| Crystal | Symmetry | Functional | Result |
|---|---|---|---|
| AlC2V5(012) slab | Immm, No. 71 | DFT-r2SCAN | E_surf 2.7 J/m^2 |
| NO2Zr6(120) slab | Pnnm, No. 58 | DFT-r2SCAN | E_surf 1.8 J/m^2 |
| GeTe4Ti | Cmc2_1, No. 36 | vdW-DF3-opt2 | formation energy from the elements -0.4 eV/atom |
| MgZr3 | Pm-3m, No. 221 | DFT-r2SCAN | incompressibility 80 GPa |
| Sc2Se4Zn spinel | - | r²SCAN+rVV10 | average volume per atom 23 Å³/atom |
| Co4Fe3 | I4/mmm, No. 139 | DFT-r2SCAN | maximum local moment m_max 3.06 μB; magnetization 2.35 T; abs((N_↑ − N_↓)/(N_↑ + N_↓)) at EF 26 %; lowest energy among non-FM spin configurations, referenced to FM 93 meV per magnetic atom |
| Ge4O9Sn | P321, No. 150 | DFT-HSE06 | net magnetic moment μ 0.0 μB per atom |
| Ag3Pt(100) slab | Pm-3m, No. 221 | DFT-r2SCAN | E_surf 1.3 J/m^2 |